Computed values

r2SCAN+rVV10 gives Pca21-phase HfO<sub>2</sub> in which Zr fills adjacent cation planes normal to a in turn, on 50% of the cation sites (Hf<sub>16</sub>Zr<sub>16</sub>O<sub>64</sub> simulation cell under stress-free conditions, homogeneous 180° switching with the roles of the ferroelectric and spacer layers reversed) (remark: this method missed its lab check; another path to the same state is lower; real films switch at far lower fields) an intrinsic coercive field from the maximum slope of the switching path, forward of 17.4 MV/cm and an E<sub>c</sub>,int from the path's maximum slope, backward direction of 17.5 MV/cm.
r2SCAN+rVV10 gives the reaction SiH3(g) + H* → SiH4(g) (abstraction by a radical) at a surface Si atom on Si(111) with hydrogen termination (in-plane supercell area of 1.15 nm²) (remark: its k-points omit Γ, so the gap may be too wide) an energy of the slab's highest occupied state with respect to vacuum prior to reaction of -5.00 eV, a pre-reaction slab LUMO (vs. vacuum) of -3.74 eV, a slab HOMO energy vs. vacuum after reaction (any gas-phase product removed) of -5.02 eV and a slab LUMO energy relative to vacuum after the reaction step (any gaseous product removed) of -3.98 eV.
transition-state theory on rev-vdW-DF2//r2SCAN+rVV10 gives the reaction [C4H9O3P]H* + Hf(NEtMe)4 → [C4H9O3P]Hf(NEtMe)3* + HNEtMe (Hf(NEtMe)4 = tetrakis(ethylmethylamido)hafnium) at a full inhibitor layer of butylphosphonic acid (bound by BuPO3H2 + OH* → PC4H10O3* + H2O; 3.3 per nm²), less one molecule per cell, on a-HfO<sub>2</sub> (6.7 OH/nm²) (cell footprint 1.19 nm², gas pressure set to 10 Pa) (remark: not checked against measurements; an unconfirmed saddle; one patch of a glass that a learned potential made; with estimated vibrations) an activation energy for reaction out of the adsorbed state from the Arrhenius equation at 250 °C of 0.70 eV, a base-10 logarithm of the unimolecular rate constant from the adsorbed state in s⁻¹ at 250 °C of 4.4 and a log10 of the probability of reaction per gas-surface collision at 250 °C of -4.9.
harmonic transition-state theory on rev-vdW-DF2 predicts that dissociation of adsorbed cyclo[C(CC)CHCHCCHCH] into cyclo[C(CC)CCHCCHCH]* and H* on Ru(10-11) (remark: this method missed its lab check on barriers) has a decadic logarithm of the forward rate coefficient in s⁻¹ at 200 °C of 6.4, a decadic logarithm of the forward rate coefficient in s⁻¹ at 300 °C of 7.6, a decadic logarithm of the forward rate coefficient in s⁻¹ at 400 °C of 8.5 and a log10 of the site-normalized backward rate constant in s⁻¹ at unit coverages, 300 °C of 7.5.
HSE06 on r2SCAN geometries gives Al substituting for Ga at an a-type threading edge dislocation (TED) in hexagonal GaN (P6<sub>3</sub>mc) (Burgers vector 1/3⟨11-20⟩, line along [0001], glide plane (1-100), core structure: 8 ring, one defect per 10.4 Å of line) (remark: not checked against measurements) a lowest-formation-energy charge state in the dislocation core, E<sub>F</sub> at midgap of 0.00 e, a lowest-formation-energy charge state in the bulk crystal, E<sub>F</sub> at midgap of 0.00 e, a charge transition level ε(0/-1) at the dislocation core, relative to the bulk VBM of 2.75 eV and a charge transition level ε(-1/-2) at the dislocation core, relative to the bulk VBM of 2.79 eV.
scalar-relativistic r2SCAN predicts that the Mg–Ru pair (neutral atoms, isolated) (positive sign corresponds to δ+ on Ru, lowest electronic state obtained) has a μ at 0.5 Å separation of 3.60 D, a μ at 0.6 Å separation of 3.50 D, a μ at 0.7 Å separation of 1.37 D, a μ at 0.8 Å separation of 0.66 D, a μ at 0.9 Å separation of -1.18 D and a μ at 1 Å separation of -1.00 D.
rev-vdW-DF2//r2SCAN+rVV10 gives the reaction [C5H7O2]* + Hf(NMe2)4 → NMe2* + [C5H7O2]Hf(NMe2)3* (Hf(NMe2)4 = tetrakis(dimethylamido)hafnium) at a full inhibitor layer of acetylacetone (enol) (bound by Hacac + OH* → C5H7O2* + H2O; 3.6 per nm²), less one molecule per cell, on a-Al<sub>2</sub>O<sub>3</sub> (7.2 OH/nm²) (A = 1.11 nm² per cell) (remark: not checked against measurements; one patch of a glass that a learned potential made; the slab has a lower form) a reaction energy with the products still adsorbed, referenced to the separated reactants of 0.58 eV.
HSE06 + Boltzmann transport with a constant mean free path gives orthorhombic Ag<sub>3</sub>Sb (Pmmn) (geometry optimized at the r²SCAN level, axis convention a < c < b) (remark: not checked against measurements) a transverse orbital magnetoresistance ratio averaged over three axes for field times mean free path of 100 T nm of 4.3 %, a transverse orbital magnetoresistance ratio averaged over three axes for field times mean free path of 1000 T nm of 120 %, an orbital Δρ<sub>∥</sub>/ρ<sub>0</sub> averaged over three axes at Bℓ = 100 T·nm of 1.7 % and an orbital Δρ<sub>∥</sub>/ρ<sub>0</sub> averaged over three axes at Bℓ = 1000 T·nm of 27 %.
ωB97M-V/SMD//B3LYP-D4 gives the ring opening of SiF<sub>2</sub>O(SiH<sub>2</sub>O), a cluster model of strained SiO<sub>2</sub>, by HF<sub>2</sub>⁻ in aqueous solution at the Si–O bond of SiF<sub>2</sub>-O (3 extra explicit H2O, [etchant] = 1 M, associative pathway) (remark: this method missed its lab check) an effective activation Gibbs energy at 25 °C (maximum rise above the lowest preceding minimum, reactants included) of 35.3 kJ mol⁻¹ and a log10 of the per-bond transition state theory rate in s⁻¹ at 25 °C in 1 M etchant of 6.6.
transition-state theory on ωB97M-V//r2SCAN+rVV10 predicts that the reaction O-H* + Ru(tmm)(CO)3 → O-Ru(CO)3(tmm·H)* (Ru(tmm)(CO)3 = tricarbonyl(trimethylenemethane)ruthenium) at a full inhibitor layer of (dimethylamino)trimethylsilane (bound by SiMe3(NMe2) + H* → SiC3H9* + C2H7N; 3.0 per nm²) on hydroxylated m-ZrO<sub>2</sub>(-111) with 4.5 bridging OH/nm² (cell footprint 1.33 nm², gas pressure set to 10 Pa) (remark: not checked against measurements; from a constrained structure, not a true saddle; the final products' energy is unknown; with estimated vibrations) has a common logarithm of the net per-site reaction rate in s⁻¹ at 150 °C, competition from other reactions ignored of -46.2, a common logarithm of the net per-site reaction rate in s⁻¹ at 250 °C, competition from other reactions ignored of -37.5 and a common logarithm of the net per-site reaction rate in s⁻¹ at 350 °C, competition from other reactions ignored of -31.5.
PBEsol on r2SCAN+rVV10 geometries predicts that rutile-phase TiO<sub>2</sub> containing 1 Sr in place of Ti and 2 F in place of O per 16 formula units (lowest-energy configuration in the search, zero-stress geometry, symmetry P1, a ≤ b along the parent rutile axes) (remark: this method missed its lab check; the rutile cell can't hold a distortion that may lower it) has an optical relative permittivity parallel to a of 6.47, an ε<sub>∞</sub> along b of 6.43 and a clamped-ion dielectric constant in the c direction of 7.55.
r2SCAN+rVV10 gives the band of the O-H stretch of weakly hydrogen-bonded OH bonded to Sn (6 modes per cell) on hydroxylated rutile SnO2(110), with 4.7 terminal OH and 4.7 bridging OH per nm² (in-plane cell area of 1.3 nm²) (remark: such values missed their lab check in r2SCAN+rVV10; rough for a hydrogen-bonded group) a fundamental frequency in the Morse oscillator model of 3509 cm-1.
r2SCAN-D4//ωB97X-D3(BJ) gives cleavage of the YCl<sub>3</sub>–AsH<sub>3</sub> bond in gas-phase YCl<sub>3</sub>(AsH<sub>3</sub>) (remark: not checked against measurements) an energy required to break the bond at T = 0 K of 0.71 eV.
ωB97M-V//ωB97X-D3(BJ) gives the gas-phase dissociation tmeda⁺ → CH3NCH2CH2N(CH3)2 + CH3⁺ (parent molecule: tetramethylethylenediamine) (remark: not checked against measurements) a dissociation energy (T = 0 K) of 5.81 eV.
LAK on r2SCAN geometries predicts that an O atom (bonded to 3 In and 1 Zn; 3.64 Å from the defect) at an O vacancy (charge +2; the missing O was bonded to 4 In; nearest metals In at 2.1 Å, In at 2.2 Å, In at 2.3 Å, In at 2.3 Å and In at 3.4 Å) in amorphous In-Zn-O with In:Zn = 5:1 (remark: such values missed their lab check; a learned potential made the glass; includes a lasting rearrangement of the glass) has a nuclear quadrupole coupling constant C_Q of ¹⁷O of -2.24 MHz.
HSE06 ΔSCF predicts that an O atom (bonded to 2 Ge at 1.75 Å with an angle of 132°; 3.6 Å from the defect's centre; 1.0 Å into the Ge from the interface) at a Ge dangling bond (backed by two O and one Ge) (charge -1; 1.5 Å into the amorphous GeO2 from the interface) in a stack of GeO<sub>2</sub>-covered Ge(001) (model #2) (remark: atoms' shifts narrowly missed their lab check; one small model of the interface) has a XPS binding-energy shift of O 1s from the same atom's defect-free value of -0.36 eV.
DFT (r2SCAN) gives cubic TiN (Fm-3m) (isotropic in-plane tensile strain, (110) orientation, out-of-plane lattice spacing optimized) (remark: run without spin, though a magnetic state lies lower at the highest stress; past the first instability in r2SCAN) an in-plane normal stress σ_[001] at σ<sub>max</sub> (+ for tension) of 45.9 GPa, a normal stress σ acting in the plane at 90° to [001], at the highest point of the stress-strain curve (σ > 0 in tension) of 76.5 GPa, a d<sub>min</sub>(Ti–N) at peak stress (neighbor pairs of the unstrained lattice) of 2.3 Å and a max. Ti-N interatomic distance at max. stress (zero-strain neighbor list) of 2.62 Å.
r2SCAN+rVV10 gives wurtzite-type Al<sub>0.75</sub>Sc<sub>0.25</sub>N substituted with zinc on 6.25% of the cation sites and compensating nitrogen vacancies on 2.08% of the nitrogen sites (zero stress, single Al<sub>33</sub>Sc<sub>12</sub>Zn<sub>3</sub>N<sub>47</sub> SQS, homogeneous polarization switching via the nonpolar h-BN-like phase) a transition-state volume per cation of 21.75 Å^3, a c/a ratio at the transition state of 1.297 and a calculated bandgap energy (at the transition state) of 1.04 eV.
HSE06 (partly with r2SCAN force constants) + T-matrix and Boltzmann transport predicts that B on In's site in bixbyite In2O3 (Ia-3) (C2-symmetric In site, neutral, B relaxed off the site, like an interstitial beside a vacancy) (remark: the same calculation in r2SCAN missed its lab check) has a threshold defect concentration (10% decrease in lattice thermal conductivity κ<sub>lat</sub>, 300 K) of 1.7e+19 cm⁻³ and a threshold defect concentration (50% decrease in lattice thermal conductivity κ<sub>lat</sub>, 300 K) of 3.2e+20 cm⁻³.
r2SCAN + harmonic transition-state theory predicts that H<sub>i</sub> migration in tetragonal NbAl<sub>3</sub> (I4/mmm) (over-barrier hopping only, fastest axis, (001) in-plane, in H<sub>2</sub> at 1 bar, treated as a dilute solid solution with no compound precipitating) (remark: not checked against measurements) has a log10 permeability in atoms/(m·s) at 100 °C of 5.4, a log10 permeability in atoms/(m·s) at 400 °C of 11.6 and a log10 permeability in atoms/(m·s) at 800 °C of 14.5.
scalar-relativistic r2SCAN gives the S–Co pair (neutral atoms, isolated) (for the lowest-energy unrestricted determinant found) a number of spin-up minus spin-down electrons with the atoms 1.2 Å apart of 3, a number of spin-up minus spin-down electrons with the atoms 1.3 Å apart of 3, a number of spin-up minus spin-down electrons with the atoms 1.4 Å apart of 3, a number of spin-up minus spin-down electrons with the atoms 1.5 Å apart of 3, a number of spin-up minus spin-down electrons with the atoms 1.6 Å apart of 3 and a number of spin-up minus spin-down electrons with the atoms 1.8 Å apart of 3.
HSE06 (partly with r2SCAN force constants) + T-matrix and Boltzmann transport gives the point defect Li<sub>Si</sub> in β-Si<sub>3</sub>N<sub>4</sub> (charge state -3, free-carrier scattering neglected, directionally averaged) (remark: the same calculation in r2SCAN missed its lab check on dopants that give free carriers; the defect's scattering is probably a little low; this method makes the pure crystal's conductivity far too high) a κ<sub>lat</sub>(300 K) at a defect concentration of 1×10¹⁷ cm⁻³ of 204 W/m·K, a lattice thermal conductivity κ<sub>L</sub> (300 K, 1e18 defects/cm³) of 201 W/m·K, a k<sub>L</sub> (300 K, defect conc. 1e19 cm⁻³) of 178 W/m·K, a lattice thermal conductivity κ<sub>L</sub> (300 K, 1e20 defects/cm³) of 105 W/m·K and a lattice thermal conductivity κ<sub>L</sub> (300 K, 1e21 defects/cm³) of 41.2 W/m·K.
DFT (r2SCAN) gives an added Sb atom in a-SiN:H (H content 20 at.%) (q = 0, average of the lowest-energy sites of the cells) (remark: the glass is a bond-switching model) a Bader charge on the Sb atom of 0.34 e and a total magnetization of 1 Bohr magnetons.
DFT (PBEsol) gives antipolar orthorhombic (Pbca) ZrO2 with Al on 6.25% of the cation sites and F on 3.12% of the anion sites (stress-free, one quasi-random Zr30Al2O62F2 cell) (remark: not checked against measurements) a short lattice constant of the pseudocubic cell of 5.012 Å, a length of the middle pseudocubic axis of 5.063 Å and a length of the longest pseudocubic cell edge of 5.215 Å.
transition-state theory on HSE06-D3(BJ)//r2SCAN+rVV10 gives the reaction [C4H9S]* + HfCl4 → Cl* + [C4H9S]HfCl3 at a full inhibitor layer of butanethiol (bound by BuSH + OH* → C4H9S* + H2O; 5.7 per nm²), less one molecule per cell, on w-CoO(0001) with a bridging OH density of 5.7 × 10¹⁴ cm⁻² (Co native oxide model) (cell footprint 1.40 nm², gas pressure set to 10 Pa) (remark: not checked against measurements; from a constrained structure, not a true saddle; the constraint may raise the top; the products lie above the transition state; with estimated vibrations) a base-10 logarithm of the unimolecular rate constant from the adsorbed state in s⁻¹ at 250 °C of -0.2.
RPBE predicts that the point defect O<sub>i</sub> in orthorhombic ScSi (Cmcm) (remark: not checked against measurements) has an E<sub>f</sub> − E<sub>f</sub>,min for O sites, Sc-rich limit bounded by zero native defect formation energy of 1.34 eV, an E<sub>f</sub> − E<sub>f</sub>,min for O sites, Si-rich limit bounded by zero native defect formation energy of 0.00 eV and a formation energy above that of the most favorable O site, for chemical potentials at the middle of their allowed range of 0.00 eV.
DD-RSH-CAM gives a vanadium dopant on a Mg site in B1 MgO (remark: this method missed its lab check on levels) a ZPL energy for hole capture by the 0 charge state of 4.93 eV, an E<sub>rel</sub> (h⁺ capture at q = 0) of 1.38 eV, an average vibrational quantum for hole capture by a center of charge 0 of 78 meV, a lower limit on the Huang–Rhys factor for hole capture by a center of charge 0 of 17.6, a classical nonradiative hole-trapping barrier (defect charge 0 before capture) of 2.29 eV and an emission maximum assuming radiative hole capture by a center of charge 0 of 3.55 eV.
DFT (r2SCAN) predicts that one N atom replacing one O atom in amorphous In-Ga oxide (In:Ga atomic ratio 3:1) (original O-site coordination: 1 Ga + 3 In at 1.85, 2.17, 2.31 and 2.32 Å, respectively) (remark: a learned potential made the glass; not checked against measurements, and a related check on crystals missed; one site in one model; includes a lasting rearrangement of the glass) has a trap level E<sub>t</sub> − E<sub>v</sub> (-1/+1) of 0.77 eV.
r2SCAN-D4/SMD//B3LYP-D4 with no outer waters predicts that the aqueous equilibrium [PbCl2(H2O)] + Cl⁻ ⇌ [PbCl3]⁻ + H2O (remark: the same calculation in ωB97M-V/SMD missed its lab check; the method's mean absolute error on like measurements is 8.8 log units) has a log10 K<sub>assoc</sub> at T = 25 °C of 7.5.
PBE0-D3(BJ)//ωB97X-D3(BJ) predicts that the gas-phase dissociative electron attachment e⁻ + InMe3(OH2) → InMe3⁻ + H2O (remark: not checked against measurements) has a 0 K thermochemical threshold energy of 0.12 eV.
ωB97M-V//ωB97X-D3(BJ) gives the gas-phase ion-pair formation e⁻ + ZrCl3(OCH2CF3) → ZrCl2(OCH2CF3)⁺ (rearranged) + Cl⁻ + e⁻ (remark: not checked against measurements) a 0 K thermochemical threshold energy of 8.21 eV.
rev-vdW-DF2 on r2SCAN+rVV10 geometries predicts that the reaction Si-N + NH3 → Si-NH2 + H-N of one molecule with one Si-N bond in Si-rich a-SiN:H with 13 at.% H (Si<sub>52</sub>N<sub>56</sub>H<sub>16</sub> model) (one bond chosen as representative, 1.75 Å long, coordination 4 N at the attacked Si and 3 Si at the leaving N, angles to the bond at that N 118° and 127°) (remark: not checked against measurements; the glass is a bond-switching model) has an insertion energy of the intact molecule from the gas phase to a site beside the bond in the empty glass of -0.55 eV.